With DFT-PBEsol, we obtain for Nb6PtAu in Pm-3 a ΔH_f of -0.3 eV atom⁻¹. With B3LYP, we obtain for Hg4MgSeTe4 in R3m a calculated direct band gap of 0.266 eV. With DFT-HSE06, we obtain for CdZn4S2Te3 in R3m a ΔH_f of -0.7 eV atom⁻¹. Calculations on Ca2CoPt3 in R-3m with HISS (remark: not the ground state) yield a calculated band gap of 0.0 eV.